Calculated properties

According to ωB97M-V/SMD//B3LYP-D4 with no outer waters, the aqueous [In(C4H3O4)(OH)(H2O)4]⁺ ion (octahedral, singlet, ligand bound by 1 carboxyl O, protonated at carboxyl O; ligand, in any protonation state: maleate) has a Wiberg bond order of the In–O(carboxyl) bond of 0.37, a Wiberg index for the indium–hydroxide bond of 0.61, a smallest WBI between In and a coordinated water molecule of 0.27 and a max. WBI(In–OH2) of 0.30.